r2SCAN on r2SCAN+rVV10 geometries run on OH-terminated bixbyite In2O3(111) with a bridging OH density of 3.4 nm⁻², Br atom (bonded to In of the surface; accepting an H bond from O) of reacted HBr (split into Br (on In) and H (on O)), areal coverage of 0.56 per square nanometer (remark: other products may be lower) finished: ground-state partial charge on Br from Bader analysis = -0.65 e, q_Bader(Br) with the core hole (hole charge included) = 0.07 e, extra electrons in the adsorbate's Bader volumes with the core hole relative to the ground state (overestimate of charge transfer) = 0.28